| formula | symmetry | theory | mean distance from Si to its 12 nearest neighbours [Å] |
|---|---|---|---|
| Zr4Ti4Zn4Ga3Si | No. 23 | PBEsol | 2.840 |